compound, space group, case, functional, remark, formation energy [eV]
GaAg₃Y₄, No. 166, "point defect v_Y⁰ (next to 7 Ag and 1 Ga), 32-atom cell, from the pure elements", HSE, doubtful: it includes the strain energy of another functional's geometry, 2.22